DFT results

PBEsol gives rock-salt CsBr (Fm-3m) a volume of 46.7 Å³/atom. r2SCAN gives NaAgCdGeSe4 (I-4, no. 82) a volume of 27.4 Å³/atom. PBEsol predicts that ScHfZr3 (Cm, no. 8) (+1.6% biaxial strain parallel to (001)) has a volume of 22.5 Å³/atom. PET-OMAD-S (machine-learned potential) gives BaPd2Al3 (P6/mmm) a volume of 19.6 Å³/atom. rMS-RPBEl gives Ni4Sn5Ge3 (P-43m, no. 215) ([001] axis strained uniaxially by +2.4%) a volume of 18.6 Å³/atom. PBEsol gives ZrAl7 (Fm-3m) a volume of 16.9 Å³/atom. r2SCAN predicts that Sr2Zn4AlGaGe2 (Amm2) has a volume of 20.2 Å³/atom. SevenNet-l3i5+D3(BJ) (machine-learned potential) gives Zn2HfSiO6 (R3) a volume of 10.1 Å³/atom. r2SCAN predicts that Hg2Zn3Se4Te (R3m, no. 160) (+1% biaxial strain parallel to (0001)) has a volume of 26.9 Å³/atom. HSE06 gives BaMg (Pm-3m) a volume of 41.8 Å³/atom. PBEsol predicts that Ta2Zr2MoP5 (P-6m2, no. 187) has a volume of 16.2 Å³/atom. PBEsol gives Ti2NbMo5 (C2/m, no. 12) a volume of 15.6 Å³/atom.